* Eu2SeTe (space group R-3m), +0.8% (0001) biaxial strain: SevenNet-l3i5 (machine-learned potential) energy difference ΔE with respect to the unstrained lattice 0.676 meV per atom, average of the two in-plane principal stresses (tension taken as positive) 0.413 GPa
* Al2InN3 (space group Cm), +0.8% (100) biaxial strain: PET-OMat-S+D3(BJ) (machine-learned potential) energy difference ΔE with respect to the unstrained lattice 1.544 meV per atom, average of the two in-plane principal stresses (tension taken as positive) 2.513 GPa
* SnSiO4 (space group Cmmm), -0.8% (100) biaxial strain: rigid-ion Morse (force field) energy difference ΔE with respect to the unstrained lattice 1.706 meV per atom, average of the two in-plane principal stresses (tension taken as positive) -3.423 GPa
* Ga2In2SbP3 (space group Cmm2), strained +5.4% in shear between [100] and [010]: DFT-r2SCAN energy difference ΔE with respect to the unstrained lattice 5.940 meV per atom, tangential stress 1.407 GPa
* TiHfN2 (space group P3m1), -1% [1-100] uniaxial strain: MACE-MPA-0 (machine-learned potential) energy difference ΔE with respect to the unstrained lattice 1.187 meV per atom, σ (uniaxial, tension positive) -3.568 GPa
* AlTi3HfN3 (space group P-3m1), under uniaxial strain of +3.6% in the [0001] direction, other dimensions fixed: DFT (LDA) energy difference ΔE with respect to the unstrained lattice 16.14 meV per atom, σ (uniaxial, tension positive) 12.29 GPa
* Ge2Al2Te5 (space group P-3m1), +1.2% biaxial strain in the (0001) plane: DFT (LDA) energy difference ΔE with respect to the unstrained lattice 2.236 meV per atom, average of the two in-plane principal stresses (tension taken as positive) 1.175 GPa
* Ni3PtCo3 (space group R3m), +2% [0001] uniaxial strain: PET-OMat-S (machine-learned potential) energy difference ΔE with respect to the unstrained lattice 4.519 meV per atom, σ (uniaxial, tension positive) 6.051 GPa
* MgSiO3 (magnesium metasilicate) (space group C2/m), +4.5% (001) biaxial strain: DFT-PBEsol energy difference ΔE with respect to the unstrained lattice 32.64 meV per atom, average of the two in-plane principal stresses (tension taken as positive) 10.63 GPa
* AlCuNb2 (space group Pmmm), +1% (001) biaxial strain: PET-OMat-S (machine-learned potential) energy difference ΔE with respect to the unstrained lattice 2.323 meV per atom, average of the two in-plane principal stresses (tension taken as positive) 2.137 GPa
* TiAlSnLaO6 (space group F-43m), -1.2% [001] uniaxial strain: PET-OMAD-S (machine-learned potential) energy difference ΔE with respect to the unstrained lattice 1.363 meV per atom, σ (uniaxial, tension positive) -3.197 GPa
* Nb2CaBaO6 (space group P4/mmm), under uniaxial strain of +2.25% in the [100] direction, other dimensions fixed: PET-MAD-S 1.6 (machine-learned potential) energy difference ΔE with respect to the unstrained lattice 6.638 meV per atom, σ (uniaxial, tension positive) 6.860 GPa
* Lu2CdS4 (space group Fd-3m), +0.8% biaxial strain in the (001) plane: DFT-PBE energy difference ΔE with respect to the unstrained lattice 0.615 meV per atom, average of the two in-plane principal stresses (tension taken as positive) 0.601 GPa
* CaNa2OF2 (space group P4/mmm), +1% (001) biaxial strain: PET-OMat-S+D3(BJ) (machine-learned potential) energy difference ΔE with respect to the unstrained lattice 1.031 meV per atom, average of the two in-plane principal stresses (tension taken as positive) 0.989 GPa
* HgCdSeTe (space group R3m), under uniaxial strain of +1% in the [0001] direction, other dimensions fixed: Stillinger-Weber (force field) energy difference ΔE with respect to the unstrained lattice 0.752 meV per atom, σ (uniaxial, tension positive) 0.772 GPa
* Ta2O5 (tantalum pentoxide) (space group Pmmn), under biaxial strain of +3% in the (100) plane, other dimensions fixed: PET-OMat-S+D3(BJ) (machine-learned potential) (remark: doubtful) energy difference ΔE with respect to the unstrained lattice 32.56 meV per atom, average of the two in-plane principal stresses (tension taken as positive) 10.93 GPa